Relaxed structures from a DFT study of these cases, among others:
- the reaction HBr(g) → HBr(surface, split or whole) on initially bare monoclinic WO3(001), after adsorbing 0.9 HBr per nm²
- the reaction HBr(g) → HBr(surface, split or whole) on initially bare monoclinic WO3(001), after adsorbing 1.8 HBr per nm²
- the removal of one surface atom as WO2Br2(g) on initially bare monoclinic WO3(001), after adsorbing 1.8 HBr per nm²
- the removal of one surface atom as H2O(g) on initially bare monoclinic WO3(001), after adsorbing 1.8 HBr per nm²
- the reaction HBr(g) → HBr(surface, split or whole) on initially bare monoclinic WO3(001), after adsorbing 2.8 HBr per nm²
- the removal of one surface atom as WO2Br2(g) on initially bare monoclinic WO3(001), after adsorbing 2.8 HBr per nm²
- the removal of one surface atom as H2O(g) on initially bare monoclinic WO3(001), after adsorbing 2.8 HBr per nm²
- the reaction HBr(g) → HBr(surface, split or whole) on initially bare monoclinic WO3(001), after adsorbing 3.7 HBr per nm²

They can include metastable forms and reference structures, such as a clean host or a free molecule. Learned potentials proposed many of the starting structures, and made any amorphous part.

The surface at one coverage (Br6H6O96W32), relaxed in r2SCAN+rVV10 with the first 64 atoms held:
140
Lattice="10.4162 0 0 -0.0416 10.4161 0 0 0 35" pbc="T T F"
O 4.424 1.112 2
O 9.318 1.441 2.007
O 9.612 6.32 2
O 4.089 6.649 2.007
W 4.149 1.048 3.661
W 9.277 1.123 3.662
O 8.126 4.812 3.746
O 2.88 4.854 3.699
W 4.048 6.331 3.662
W 9.336 6.256 3.661
O 2.897 10.02 3.746
O 8.067 10.062 3.699
O 2.665 2.281 3.782
O 5.561 5.127 3.781
O 7.852 7.489 3.782
O 0.332 10.335 3.781
O 7.856 2.3 4.171
O 0.109 2.528 4.24
O 5.28 2.561 4.194
O 0.368 5.108 4.168
O 2.628 7.508 4.171
O 5.297 7.737 4.24
O 0.051 7.769 4.194
O 5.555 10.316 4.168
W 1.564 3.659 4.407
W 6.673 3.763 4.408
W 6.751 8.867 4.407
W 1.444 8.971 4.408
O 9.296 0.739 5.964
O 3.805 1.02 5.976
O 4.067 5.947 5.964
O 8.992 6.228 5.976
O 1.916 3.687 6.095
O 6.723 4.072 6.104
O 7.103 8.895 6.095
O 1.494 9.28 6.104
W 4.215 0.994 7.665
W 9.344 1.102 7.664
O 0.459 2.131 7.727
O 5.624 2.179 7.667
O 8.207 2.538 7.728
O 0.05 4.708 7.725
W 9.402 6.202 7.665
W 4.115 6.31 7.664
O 5.646 7.339 7.727
O 0.395 7.387 7.667
O 2.979 7.746 7.728
O 5.237 9.916 7.725
O 3.039 2.491 8.233
O 5.211 4.751 8.222
O 2.626 5.152 8.223
O 8.226 7.699 8.233
O -0.018 9.959 8.222
O 7.813 10.36 8.223
W 1.601 3.622 8.293
W 6.707 3.693 8.293
O 7.883 5.107 8.284
W 6.788 8.83 8.293
W 1.478 8.902 8.293
O 2.654 10.315 8.284
O 4.554 1.029 9.857
O 9.432 1.367 9.868
O 9.741 6.237 9.857
O 4.203 6.575 9.868
O 6.742 3.241 9.97
O 1.215 3.591 9.992
O 1.513 8.45 9.97
O 6.402 8.799 9.992
W 9.489 0.906 11.561
W 4.144 0.983 11.562
O 2.704 2.107 11.628
O 8.356 4.648 11.59
O 3.115 4.684 11.555
O 5.784 5.109 11.589
W 4.26 6.114 11.561
W 9.331 6.191 11.562
O 7.891 7.315 11.628
O 3.127 9.856 11.59
O 8.302 9.892 11.555
O 0.555 10.317 11.589
O 0.543 5.162 12.045
O 5.73 10.37 12.045
O 7.949 2.055 12.079
O 0.117 2.497 12.121
O 5.28 2.523 12.088
W 6.829 3.489 12.127
W 1.531 3.638 12.105
O 2.72 7.263 12.079
O 0.051 7.731 12.088
O 5.304 7.705 12.121
W 1.6 8.697 12.127
W 6.718 8.846 12.105
O 9.546 0.665 13.723
O 3.977 0.882 13.743
O 4.318 5.873 13.723
O 9.164 6.09 13.743
O 1.903 3.635 13.831
O 6.903 3.873 13.823
O 7.091 8.843 13.831
O 1.674 9.081 13.823
W 9.706 0.875 15.473
W 4.119 0.971 15.5
O 5.817 1.958 15.49
O 8.499 2.458 15.521
W 4.477 6.083 15.473
W 9.307 6.179 15.5
O 0.588 7.166 15.49
O 3.27 7.666 15.521
O 0.709 2.015 15.573
O 5.897 7.223 15.573
O 0.123 4.601 15.652
O 5.31 9.809 15.652
O 3.229 2.542 15.773
O 2.742 5.148 15.809
O 8.417 7.75 15.773
O 7.93 10.356 15.809
W 6.958 3.333 15.949
W 1.677 3.709 15.877
O 5.381 4.563 15.855
O 7.93 5.063 15.937
W 1.729 8.541 15.949
W 6.865 8.918 15.877
O 0.152 9.771 15.855
O 2.701 10.271 15.937
O 6.947 3.194 17.672
O 1.718 8.402 17.672
Br 9.464 1.11 18.145
Br 4.236 6.318 18.145
Br 4.492 1.079 18.177
Br 9.679 6.287 18.177
Br 1.629 3.554 18.261
Br 6.816 8.762 18.261
H 6.954 4.278 18.655
H 1.725 9.486 18.655
H 0.948 0.461 18.849
H 6.136 5.669 18.849
H 2.604 0.454 18.856
H 7.792 5.662 18.856
O 6.958 5.179 19.168
O 1.729 10.387 19.168
